| crystal | space group | theory | remark | net magnetic moment [μB per atom] |
|---|---|---|---|---|
| LaIr2O6 | P-31m | r2SCAN meta-GGA | - | 0.00 |
| rhombohedral Tc4V6CaO24 | R-3 | HSE06 hybrid DFT | - | 0.00 |
| CoIrO3 | Pmn21 | r²SCAN+U | - | 0.00 |
| monoclinic Sn3S5 | Pm | r²SCAN+rVV10 | - | 0.00 |
| tetragonal K2SeI6 | I4/m | r²SCAN+rVV10 | - | 0.00 |
| tetragonal InSi2Sb | I4/mmm | r²SCAN+rVV10 | - | 0.00 |
| orthorhombic ReSrO3 | Cmc2_1 | r2SCAN meta-GGA | - | 0.00 |
| Na2GeS3 | Cmc21 | r2SCAN meta-GGA | - | 0.00 |
| orthorhombic CdCuO2 | Pmma | r²SCAN+U | - | 0.00 |
| tetragonal Pd8CoTiSc2 | P4/mmm | r2SCAN meta-GGA | the magnetic order is undecided | 0.16 |
| AgO | C2/m | r2SCAN meta-GGA | - | 0.00 |
| cubic GaCo3 | Fm-3m | r2SCAN meta-GGA | - | 1.25 |